DFT results

r²SCAN+rVV10 predicts that vacancy-compensated Ho-doped Pca2₁ HfO2, Ho on 6.25% of cation sites and vacancies on 1.56% of O sites (stress-free, one quasi-random Hf30Ho2O63 cell) has an effective number of nearest neighbors of Ho of 6.4, an average length of bonds to Ho of 2.255 angstrom, an effective number of nearest neighbors of Hf of 6.7, an average length of bonds to Hf of 2.129 angstrom, an effective number of nearest neighbors of O of 3.4 and an average length of bonds to O of 2.133 angstrom.